Computed values

According to HSE06, the (C_B–Mg_B) defect complex in BN (boron nitride) (F-43m) (lowest-energy configuration for each charge state) (remark: a charge isn't stable at this strain; not checked against measurements) has a ΔE_f at -2% biaxial strain in the (001) plane, lowest-energy defect orientation, q = -2, E_F = E_VBM of 778 meV.